HSE06 on r²SCAN geometries run on amorphous InGaZnO₄, In atom (neighbours O at 2.06, 2.10, 2.18, 2.22 and 2.26 Å; nearest metal Zn at 3.11 Å; 4.61 Å from the defect) at an O vacancy (charge +1; the missing O was bonded to 3 In and 1 Zn; nearest metals Zn at 1.8 Å, In at 2.0 Å, In at 2.3 Å, In at 2.5 Å and Ga at 3.6 Å) (remark: not checked against measurements; a learned potential made the glass; this method's Ga and In couplings were 30 to 70% too small in two measured radicals; the isotropic part lacks core polarization; this form is never the stable one in HSE06) finished: ¹¹⁵In isotropic hyperfine coupling constant = 143 MHz, ¹¹⁵In HFCC (smallest-magnitude principal component) = 140 MHz, second-strongest principal hyperfine coupling to the indium-115 nucleus = 140 MHz, ¹¹⁵In hyperfine coupling tensor principal component (largest in magnitude) = 149 MHz